Simulation summary

Task: estimate the DFT (r2SCAN) result for monoclinic Pb2Ge2SeS2Te3 (Cm).
Answer: calculated bandgap 0.00 eV

Q: What does LAK give for a neutral copper self-interstitial in trigonal PtCuAl3 (P-3m1) (supercell size: 30 atoms, reference: pure elements) (remark: doubtful: it includes the strain energy of another functional's geometry)?
A: The formation energy E_f is 0.01 eV.

Q: What does DFT (PBEsol) give for the (11-20) facet of rhombohedral ZnSiSb2 (R3m) (6.4 Å slab)?
A: The DOS within ~0.2 eV of EF is 0.509 states/eV per atom.

Q: What does DFT (PBE) give for trigonal Ta3Pb3Se4S2 (P321)?
A: The atomic volume is 24.1 Å³/atom.

Q: What does DFT (PBE) give for InGa3Sb4 (Amm2)?
A: The formation enthalpy is -0.15 eV per atom.

Q: What does DFT (r2SCAN) give for a nitrogen substitutional on oxygen in tetragonal CuBiOTe (P4/nmm) (dopant: N, 12.5%)?
A: The lattice parameter a is 4.028 Å, the lattice parameter c is 9.793 Å, the average nearest-neighbor distance at the 4-coordinate dopant site is 2.278 Å and the relative change in mean atomic volume is 1.490 %.

Q: What does DFT (PBEsol) give for a neutral vacant hafnium site (next to 2 C and 4 N) in tetragonal Hf5CN4 (I4/m) (supercell size: 30 atoms, reference: pure elements)?
A: The formation energy E_f is 3.82 eV.

Q: What does DFT (PBEsol) give for the (100) facet of monoclinic Nb2AlN3 (C2/m) (14.0 Å slab)?
A: The E_surf is 2.91 J/m².